First-principles data

HSE06 gives In substituting for Mg in monoclinic Zn4CdMgO6 [Pm] (1 in 4) (remark: doubtful: it includes the strain energy of another functional's geometry) a substitutional energy of 3.22 eV.

TASK predicts that the (110) surface of CdSn3Te4 [P4/mmm] (15.5 Å film) (remark: doubtful) has a DOS within ~0.2 eV of E_F of 0.066 states/eV per atom.

PET-OMAD-S (machine-learned potential) gives orthorhombic Pt3IrNb4Ca2 [Amm2] (remark: doubtful: it relaxed to a cell whose proportions differ from the given one's by over 8%) an isotropic aggregate V_S of 1.940 km s⁻¹ and an elastic-constant Debye temperature T_D of 237.4 K.

r2SCAN+D3(BJ)-ATM predicts that La substituting for Ba in orthorhombic Ga3Pt4Ba2Sb [C222] (1 in 6) has a DOS within ~0.4 eV of E_F of 0.380 states/eV per atom.

BEEF-vdW gives the (10-10) surface of hexagonal InHf5 [P-62m] (4.7 Å film) (remark: doubtful: it includes the strain energy of another functional's geometry) an E_surf of 2.11 J m⁻².

vdW-DF3-opt1 predicts that the (10-11) surface of rhombohedral Al4Rh3 [R-3m] (10.7 Å film) has a DOS within ~0.2 eV of E_F of 0.485 states/eV per atom.

r2SCAN gives a neutral Ta-on-Hf antisite (next to 4 C and 2 N) in Hf2Ta2C3N [Pmmm] (32-atom cell) a DOS within ~0.4 eV of E_F of 0.245 states/eV per atom.

HSE06 predicts that orthorhombic In2AlCu3Y3 [Amm2] has a calculated band gap of 0.00 eV.

HSEsol predicts that neutral P on the Al site in trigonal AlGa3P2Sb2 [P3m1] (32-atom cell) has a DOS within ~0.4 eV of E_F of 0.151 states/eV per atom.

vdW-DF3-opt1 gives tetragonal Pt4RuW5 [P4/mmm] (remark: doubtful: it includes the strain energy of another functional's geometry) a formation energy per atom of -0.17 eV atom⁻¹.

r2SCAN gives a neutral I vacancy (site 1 of 4) in Rb2FeI4 [P21] (28-atom cell) a mean outward relaxation of the nearest neighbours around the defect of 0.475 angstrom and a largest host-atom relaxation distance of 0.699 angstrom.

r2SCAN predicts that Sr4Cu4ScAl3N4 [I4mm] has a volume of 17.8 Å3/atom.